Within rSCAN, Mg2ZrTiO6 (R3) (remark: doubtful: it includes the strain energy of another functional's geometry) is found to have a formation energy referenced to the R3c phases of MgTiO3 and MgZrO3 of 13.12 meV per atom.